With HSE06-D3(BJ)//r²SCAN+rVV10 with a CCSD(T) cluster correction, we obtain for the etch step (*O)3SiF + CH2F2(g) → (*O)2SiF2 + *OCH2F (CH2F2 breaking the Si-O back bond) on amorphous SiO₂ surface with a coverage of 4.1 OH/nm² (at the Si atom initially bonded to one F (1.58 Å) and three O (1.60, 1.61, 1.63 Å), 1.63 Å bond cleaved, 1.45 nm² surface cell) (remark: r2SCAN+rVV10 missed its lab check on barriers; a lower path may exist; one patch of a glass that a learned potential made; one site of one small amorphous model; the reference surface relaxed to a lower form; the surface is metastable, as it has a lower form) a forward barrier from the adsorbed state of 2.84 eV, a transition-state energy relative to the separated reactants of 2.47 eV, a backward activation energy E_a,b of 3.79 eV and a largest energy rise from any state to a later one on the reaction profile (overall barrier) of 2.84 eV.
With r²SCAN+rVV10, we obtain for the reaction SiHCl3(g) + H* → SiHCl2* + HCl(g) (exchange with a surface group; the two bonds swap partners) at a surface Si atom on H-covered Si(001)-2×1 (2.36 nm² cell) (remark: not checked against measurements) an E_a (relative to the adsorbed state) of 1.94 eV, a transition-state energy relative to the separated reactants of 1.64 eV, a ΔE‡_rev (adsorbed products) of 1.20 eV and a maximum uphill energy along the full pathway through desorption, from any state to any later one of 1.94 eV.
With RPBE//r²SCAN+rVV10, we obtain for the reaction SiH3* → SiH* + H2(g) (elimination from an adsorbed fragment; the group's H leaves with one of its own H atoms) at two bonded surface atoms (Ge-SiH3 and Ge-H) on hydrogen-passivated silicon (110) surface outside the reaction site (A = 1.25 nm² per surface cell) (remark: not checked against measurements) an activation barrier of 2.05 eV and a ΔE‡_rev (adsorbed products) of 0.26 eV.
Calculations on the reaction N-H* + Hf(OiPr)4 → N-Hf(OiPr)3* + iPrOH (Hf(OiPr)4 = tetraisopropoxohafnium) at a full inhibitor layer of acetylacetone (enol) (bound by Hacac + NH2* → C5H7O2* + NH3; 3.4 per nm²), less one molecule per cell, on amorphous Si3N4 with 4.3 NH2 and 4.3 NH per nm² (1.16 nm² cell) with optB88-vdW//r²SCAN+rVV10 (remark: not checked against measurements; crowded by its periodic images; from a constrained structure, not a true saddle; its edge-sharing tetrahedra may be unusually reactive; one patch of a glass that a learned potential made; the slab has a lower form) yield an activation energy E_a referenced to the adsorbed state of 2.76 eV.
With rev-vdW-DF2//r²SCAN+rVV10, we obtain for the reaction Mo(cht)(CO)3 → Mo(cht)(CO)2* + CO (Mo(cht)(CO)3 = tricarbonyl(cycloheptatriene)molybdenum) on OH-terminated amorphous Al₂O₃ (7.2 OH nm⁻²) (A = 1.11 nm² per cell) (remark: r2SCAN+rVV10 missed its lab check on barriers; one patch of a glass that a learned potential made; the slab has a lower form) an activation energy E_a referenced to the adsorbed state of 1.43 eV and a transition-state energy relative to the separated reactants of 0.43 eV.
Calculations on the etch step PF3(g) → F (on 1 Hf) + PF2 (on 1 O) (PF3 breaking its P-F bond) on bare a-HfO₂ slab (surface area of 1.19 nm² per cell) with rev-vdW-DF2//r²SCAN+rVV10 (remark: not checked against measurements; a lower path may exist; one patch of a glass that a learned potential made) yield an activation energy E_a, referenced to the adsorbed state of 0.16 eV, a transition-state energy relative to the separated reactants of -0.53 eV and an activation barrier in the reverse direction of 1.32 eV.
With rev-vdW-DF2//r²SCAN+rVV10, we obtain for the etch step (*Ge)2(*GeCl)GeCl + Br2(g) → (*Ge)2GeBrCl + *GeBrCl (Br2 breaking the Ge-Ge dimer bond) on Ge(100)-2×1 with the dangling bond of every dimer atom saturated by one Cl (simulation cell of 1.28 nm²) (remark: r2SCAN+rVV10 missed its lab check on barriers; a lower path may exist) a forward barrier from the adsorbed state of 0.29 eV, a transition-state energy relative to the separated reactants of 0.07 eV, a backward activation energy E_a,b of 1.12 eV and a largest energy rise from any state to a later one on the reaction profile (overall barrier) of 0.29 eV.
Calculations on the reaction SiH3CH3(g) → SiH2CH3* + H* (dissociative adsorption) at the two atoms of one dimer (bare Si and bare Si) on clean Si₀.₇₅Ge₀.₂₅(001) surface with (2×1) periodicity (A = 2.41 nm² per surface cell) with RPBE//r²SCAN+rVV10 (remark: r2SCAN+rVV10 missed its lab check on barriers; one random arrangement of the alloy) yield an E_a (relative to the adsorbed state) of 0.28 eV, a transition-state energy relative to the separated reactants of 0.32 eV, a ΔE‡_rev of 1.92 eV and a maximum uphill energy along the reaction pathway, from any state to any later one of 0.32 eV.
With r²SCAN+rVV10, we obtain for the reaction C6H6N* + H2O → aniline + OH* at a full inhibitor layer of aniline (bound by aniline → C6H6N* + ½ H2; 4.5 per nm²) on bare TiN(100) (1.78 nm² cell) (remark: this method missed its lab check on layers' densities and losses) an activation energy E_a referenced to the adsorbed state of 0.16 eV, a transition-state energy relative to the separated reactants of -1.15 eV, an energy change of reaction from isolated reactants to adsorbed products of -1.43 eV, an overall reaction energy, separated reactants to separated products of 0.30 eV, a net reaction energy with reactants and products at infinite separation and the surface annealed of 0.02 eV and a desorption energy E_des of the gas-phase product of 1.73 eV.
Calculations on the reaction ZnEt2 → C4H9Zn* + H* (by C-H scission; ZnEt2 = diethylzinc) at a full inhibitor layer of aniline (bound by aniline → C6H6N* + ½ H2; 2.6 per nm²) on clean Mo(110) (A = 1.54 nm² per cell) with optB88-vdW//r²SCAN+rVV10 (remark: not checked against measurements; its electronic state is in doubt; the inhibitors move aside, over an unknown barrier) yield an activation energy E_a referenced to the adsorbed state of 2.38 eV.